First-principles data

CaV2O4 (space group Fddd) was studied in r2SCAN+U, where its mean atomic spin moment of vanadium including its induced spin density equals 2 μ_B.